cubic Laves phase Al₂Lu [#227] by r2SCAN with spin–orbit coupling + Boltzmann transport (remark: the same calculation in r2SCAN missed its lab check) => electron mean free path λ at 295 K, from the ρλ product and the phonon-limited resistivity 6.82 nm, current-weighted electron MFP at 295 K 8.00 nm
the gas-phase dissociative ionization e⁻ + MoSCl3 → MoSCl2⁺ + Cl + 2 e⁻ by PBE0-D3(BJ)//ωB97X-D3(BJ) (remark: not checked against measurements) => thermochemical threshold at 0 K 12.13 eV